Computed values

Q: What does DFT-PBEsol give for the (100) facet of tetragonal VNbO4 (vanadium niobium oxide) in P-42_1m, no. 113 (film thickness 9.4 Å)?
A: The work function φ is 5.3 eV.

Q: What does rev-vdW-DF2 give for a two-dimensional (2D) nanosheet of monoclinic AuPS2 in Pm, no. 6 (3L)?
A: The computed minimum vertical band gap is 0.593 eV.

Q: What does DFT-r2SCAN give for the (110) surface of YSc4Hf in Amm2 (8.3 Å film)?
A: The work function φ is 3.2 eV.

Q: What does PET-OMat-S (machine-learned potential) give for Te substituting for Zn in Cu2ZnSnS4 in I-4 (1 in 4)?
A: The ΔE_sub is 3.2 eV.

Q: What does DFT-HSE06 give for Chevrel-phase UMo6S8?
A: The largest atomic spin magnetic moment is 2.078 μB.

Q: What does mBEEF give for a Pd-for-Mg substitution (Pd_Mg) in rock-salt MgO (1 out of 27) (remark: doubtful)?
A: The computed largest energy gap near the Fermi level is 1.892 eV.
Measurements on undoped MgO (Fm-3m) find a band gap of 7.6 eV.

Q: What does DFT-HSE06 give for a thin (11-20)-oriented layer of Ta4SnC2P (with a thickness of about 8 Å, orientation given in the ordered crystal's own axes)?
A: The average DOS within approximately ±0.2 eV of the Fermi level is 0.378 states/eV per atom.

Q: What does vdW-DF-cx give for an As-for-Bi substitution (As_Bi) in trirutile MgBi2O6 (1 out of 8)?
A: The computed E_LUMO − E_HOMO is 0.000 eV.

Q: What does DFT-r2SCAN give for the (100) facet of monoclinic EuSnF7 (europium tin fluoride) in P2_1, no. 4 (film thickness 11.8 Å)?
A: The IP is 8.8 eV.

Q: What does DFT-HSE06 give for the (100) facet of orthorhombic YCuO3 (yttrium copper oxide) in Pnma, no. 62 (film thickness 9.3 Å)?
A: The average nearest-neighbor distance ⟨d_NN⟩ is 1.901 Å, the slab thickness between the outermost nuclei is 7.960 Å and the shortest interatomic distance d_min is 1.796 Å.

Q: What does SevenNet-0+D3(BJ) (machine-learned potential) give for a neutral Cu-on-Hf antisite defect (Cu_Hf) in orthorhombic KCuHfS3 (potassium copper hafnium sulfide) in Cmcm, no. 63 (relative to the pure elements, supercell of 36 atoms)?
A: The ΔE_f is 5.6 eV.

Task: estimate the vdW-DF2 result for orthorhombic intermetallic W4Ru3Ni in Fmmm, no. 69.
Answer: average DOS within approximately ±0.4 eV of the Fermi level 0.746 states/eV per atom

Q: What does DFT (LDA) give for orthorhombic Mg2NiS3O in Amm2, no. 38?
A: The average DOS within approximately ±0.4 eV of the Fermi level is 0.309 states/eV per atom and the mixing enthalpy with respect to Cmmm Mg2NiO4 and Cmmm Mg2NiS4 is 89.46 meV/atom.

Q: What does DFT-r2SCAN give for a Sb-for-Se substitution (Sb_Se) (site 1 of 5) in monoclinic Cd8Se5Te3 in Pm, no. 6 (1 out of 10)?
A: The computed largest energy gap near the Fermi level is 0.643 eV and the computed E_LUMO − E_HOMO is 0.000 eV.

Q: What does OFR2 give for a Nb-for-Mo substitution (Nb_Mo) (site 2 of 2) in hexagonal intermetallic Mo2Ru3Co3 in P-6m2, no. 187 (1 out of 6)?
A: The average DOS within approximately ±0.4 eV of the Fermi level is 0.988 states/eV per atom.

Q: What does PET-OMat-S (machine-learned potential) give for a neutral Mg-on-Bi antisite defect (Mg_Bi) in rhombohedral intermetallic Mg2Pd4AuBi in R-3m, no. 166 (relative to the pure elements, supercell of 32 atoms)?
A: The ΔE_f is -1.0 eV.

Q: What does DFT-r2SCAN give for Ni5O8 in C2/m (remark: not the ground state)?
A: The computed E_g is 0.4 eV.

Q: What does DFT-HSE06 give for the (100) facet of monoclinic Pd8Al2Sb (palladium aluminum antimonide) in C2/m, no. 12 (film thickness 19.8 Å)?
A: The computed E_g is 0.0 eV.

Q: What does PET-OMat-S (machine-learned potential) give for hexagonal GdCuGe (gadolinium copper germanide) in P6_3/mmc, no. 194?
A: The arithmetic mean of the Voigt and Reuss shear moduli is 51.39 GPa, the Young's modulus E in the Hill approximation is 127.2 GPa, the C11 is 176.2 GPa, the C12 is 51.13 GPa, the C13 is 53.27 GPa and the C33 is 92.14 GPa.

Q: What does SOGGA give for tetragonal LiAg3Cl4 (lithium silver chloride) in I-42m, no. 121?
A: The effective mass of electrons is 0.35 m₀.

Task: estimate the DFT (LDA) result for the (001) surface of wolframite-type MgMoO4 in P2/c (4.9 Å film).
Answer: electron affinity (EA) 4.4 eV

Q: What does DFT-PBEsol give for Ti substituting for Y (site 2 of 2) in CaY2ZrP4 in P2/m (1 in 8)?
A: The average DOS within approximately ±0.4 eV of the Fermi level is 0.184 states/eV per atom.

Task: estimate the DFT-r2SCAN result for a neutral vacant Ge site (Va_Ge) (site 1 of 7) in monoclinic Ge7S2Te5 in Cm, no. 8 (relative to the pure elements, supercell of 56 atoms).
Answer: ΔE_f 0.2 eV

Task: estimate the HSE06+D3(BJ) result for a neutral vacant Se site (Va_Se) (site 3 of 5) in trigonal In7GaTe3Se5 in P3m1, no. 156 (supercell of 48 atoms).
Answer: computed largest energy gap near the Fermi level 0.685 eV and computed E_LUMO − E_HOMO 0.685 eV

Task: estimate the DFT-r2SCAN result for a neutral Ni self-interstitial (Ni_i) in rhombohedral AgNiTe2 (silver nickel telluride) in R-3m, no. 166 (supercell of 28 atoms).
Answer: maximum host-atom displacement Δr_max 0.340 Å

Q: What does DFT-PBEsol give for hexagonal intermetallic Ca3PdIn3Sn2 in P-62m, no. 189?
A: The mean atomic volume is 25 Å3/atom.

Q: What does DFT-HSE06 give for the (001) surface of Ti3MoIr in Cmcm (6.6 Å film) (remark: doubtful: it includes the strain energy of another functional's geometry)?
A: The surface energy σ is 2.5 J m-2.

Task: estimate the r2SCAN+rVV10 result for a two-dimensional (2D) nanosheet of monoclinic MgGe2I6 in C2/m, no. 12 (1L nanosheet).
Answer: IP 6.0 eV

Q: What does DFT-HSE06 give for the (110) facet of tetragonal Ca4LaSe5 (calcium lanthanum selenide) in I4/mmm, no. 139 (film thickness 8.9 Å)?
A: The work function φ is 2.3 eV.

Task: estimate the DFT-PBEsol result for tetragonal intermetallic V4W3Cr in P4/mmm, no. 123.
Answer: lowest ω_opt(Γ) (< 0 if imaginary) 51.39 cm-1

Q: What does DFT-r2SCAN give for a neutral La self-interstitial (La_i) in tetragonal intermetallic La2Pt3AuAl4 in P-4m2, no. 115 (supercell of 40 atoms)?
A: The maximum host-atom displacement Δr_max is 2.606 Å.

Q: What does DFT-r2SCAN give for a N-for-C substitution (N_C) in tetragonal YCoC (yttrium cobalt carbide) in P4_2/mmc, no. 131 (1 out of 8)?
A: The ΔE_sub is -1.9 eV.